Simulation summary

Calculations on MnSeSn$_{4}$Te$_{4}$ (I4) with HSE06 yield a maximum atom-resolved spin moment of 4.493 μB. Calculations on orthorhombic CuGeO$_{3}$ (Pmma) with LDA (remark: not the ground state) yield a maximum atom-resolved spin moment of 0.535 μB. Calculations on a thin (010)-oriented layer of O$_{4}$TaTi (about 11 Å thick (on the ordered crystal's own axes), with S for the outermost O) with HSE06 yield a maximum atom-resolved spin moment of 0.727 μB. Calculations on the In$_{2}$O$_{7}$V$_{2}$ (110) surface (C2/m) (10.3 Å film) with vdW-DF-cx yield a maximum atom-resolved spin moment of 0.000 μB. With PBEsol, we obtain for the CuHgO$_{2}$ (010) surface (C2/m) (9.0 Å film) a maximum atom-resolved spin moment of 0.446 μB. With vdW-DF2, we obtain for CaCoS2O8 (C2/m) a maximum atom-resolved spin moment of 2.628 μB. Calculations on the Au$_{3}$Mg$_{2}$Ti (101) surface (P4/mmm) (6.0 Å film) with r2SCAN+D3(BJ)-ATM yield a maximum atom-resolved spin moment of 0.985 μB. With PBEsol+SOC, we obtain for inverse spinel CuGa$_{2}$O$_{4}$ (Imma) a maximum atom-resolved spin moment of 0.606 μB and a largest absolute orbital contribution to an atom's magnetic moment of 0.109 μB. With HSE06, we obtain for a neutral P$_{\mathrm{S}}$ center in a sheet of PSYZn (32-atom cell) (remark: doubtful: differences from other cells or methods may come from unequal k-meshes, smearings or other settings) a maximum atom-resolved spin moment of 0.534 μB. Calculations on a Bi$_{\mathrm{Te}}$ center (next to 1 Cd, 1 Hg and 2 Mg) in CdHgMg$_{2}$Te$_{4}$ (Amm2) (1 in 16) with HLE16 yield a maximum atom-resolved spin moment of 0.405 μB. With r²SCAN, we obtain for the (111) surface of Rb2RuI6 (Fm-3m) (6.4 Å film) a maximum atom-resolved spin moment of 1.528 μB. Calculations on UScS3 (Cmcm) with HSE06 yield a maximum atom-resolved spin moment of 2.363 μB. With HSE12, we obtain for the (001) surface of LiTiSi2O6 (C2/c) (7.4 Å film) a maximum atom-resolved spin moment of 0.707 μB. With r2SCAN+rVV10, we obtain for SrRuIrO6 (P312) (remark: doubtful) a maximum atom-resolved spin moment of 1.428 μB. With r²SCAN, we obtain for InO$_{4}$Ru (P2/c) (remark: not the ground state) a maximum atom-resolved spin moment of 1.669 μB. Calculations on a two-dimensional crystal of F$_{6}$NiSn$_{2}$ with LDA+U yield a maximum atom-resolved spin moment of 1.732 μB. Calculations on Hf substituting for Ca (site 2 of 2) in two-layer pseudowollastonite (CaSiO3) (C2/c) (1 in 6) with PBEsol (remark: doubtful: two programs disagree under PBEsol) yield a maximum atom-resolved spin moment of 0.532 μB. With r2SCAN+SOC, we obtain for Br$_{4}$Mo (C2/m) a maximum atom-resolved spin moment of 0.899 μB and a largest absolute orbital contribution to an atom's magnetic moment of 0.006 μB. Calculations on the (11-20) surface of MnNiF6 (R-3) (12.4 Å film) with r²SCAN yield a maximum atom-resolved spin moment of 2.833 μB. Calculations on cubic Laves phase NdPt$_{2}$ with PBEsol yield a maximum atom-resolved spin moment of 3.088 μB. Calculations on the LuO$_{3}$V perovskite (100) surface (5.5 Å film) with HSE06 (remark: doubtful: the result may have an error that comes from the set-up or the analysis) yield a maximum atom-resolved spin moment of 1.556 μB. Calculations on the MnSe$_{8}$Ti$_{4}$ (001) surface (F$\bar{4}$3m) (15.5 Å film) with HSE06 yield a maximum atom-resolved spin moment of 4.400 μB. With SCAN+rVV10, we obtain for the Bi$_{2}$CeLi$_{3}$ (10$\bar{1}$0) surface (P$\bar{3}$m1) (12.1 Å film) a maximum atom-resolved spin moment of 1.042 μB. With r²SCAN, we obtain for fluorite AmO$_{2}$ a maximum atom-resolved spin moment of 5.321 μB. Calculations on a thin (11$\bar{2}$0)-oriented layer of Br$_{6}$CrMgRb (about 10 Å thick) with WC yield a maximum atom-resolved spin moment of 2.876 μB. Calculations on HoBi2O4Cl (P4/mmm) with Hartree-Fock yield a maximum atom-resolved spin moment of 4.007 μB. Calculations on BF$_{5}$Ni (C2/c) with PBEsol (remark: not the ground state) yield a maximum atom-resolved spin moment of 1.692 μB. Calculations on a two-dimensional crystal of Br$_{2}$Mn (P6$_{3}$mc) (2 layers) with LDA yield a maximum atom-resolved spin moment of 4.276 μB, a magnetocrystalline anisotropy K per atom (K > 0 for an easy axis) of 0.017 meV/atom, a MAE per unit area of the film (positive for easy axis) of 0.132 mJ/m² and an orbital moment of the most magnetic element of 0.017 μB. Calculations on TlCr5S8 (C2/m) with r2SCAN+rVV10 (remark: not the ground state) yield a maximum atom-resolved spin moment of 2.904 μB. With DD-PBE0, we obtain for a Na$_{\mathrm{Sn}}$ center in Ruddlesden-Popper Ba$_{2}$O$_{4}$Sn (I4/mmm) (1 in 5) (remark: doubtful: differences from other cells or methods may come from unequal k-meshes, smearings or other settings) a maximum atom-resolved spin moment of 0.857 μB. Calculations on ClCrS (Pmmn) with r2SCAN+rVV10 yield a maximum atom-resolved spin moment of 2.885 μB. Calculations on the Ag$_{2}$Cu$_{4}$Ni (100) surface (I4mm) (4.1 Å film) with HSE06 yield a maximum atom-resolved spin moment of 1.036 μB.